Calculations on NaCl-type tin monosulfide with r2SCAN+rVV10 yield a calculated VBM–CBM gap of 0.00 eV. When SnS (orthorhombic, Pnma) is measured, the band gap is 1.08 eV (single crystal, 300 K, indirect, optical absorption).
With HSE06, we obtain for Cs2KYBr6 (P4_2/m) a calculated E_g (direct) of 5.40 eV.